Simulation summary

FeRhO3 in R3c by PBE+U => enthalpy of formation -1.32 eV per atom